First-principles data

When α-silver gallium oxide is calculated with LDA, the lowest zone-centre optic mode frequency (negative when imaginary) is 83.57 cm-1.
When Ag2YInI6 [R3] is calculated with PBEsol, the orientationally averaged effective hole mass (harmonic average) is 1.061 mₑ, the GH is 5.97 GPa, the E_VRH is 16.59 GPa, the elastic constant C11 is 32.71 GPa, the elastic constant C12 is 21.77 GPa and the elastic constant C13 is 20.75 GPa.
When Ti3W [Pm-3n] is calculated with TM, the electronic DOS in a window of about ±0.2 eV centered on the Fermi energy is 2.068 states/eV per atom.
When SrSeS [Cmcm] (on the lattice of BaSeS) is calculated with HSEsol, the calculated bandgap is 1.8 eV.
When ordered Zn0.5Cd0.5At2 [P2221] is calculated with HSEsol, the calculated minimum direct band gap is 2.591 eV.
We ran PET-OMat-S (machine-learned potential) on WFeCoSi [F-43m] and found that its longitudinal sound velocity vl (polycrystalline) is 5.476 km/s, its speed of sound (shear waves, polycrystal) is 2.391 km/s and its Debye characteristic temperature from elastic data is 348.2 K.
We ran HLE17 on ordered MgBr0.5I1.5 [Pm] (-3% strain applied along the [010] axis) and found that its calculated bandgap is 4.3 eV.
When La2RhCuC [P4/mmm] (using the La2RhAuC cell parameters) is calculated with r2SCAN, the product of resistivity and electron mean free path along the c direction is 16.94 10⁻¹⁶ Ω m².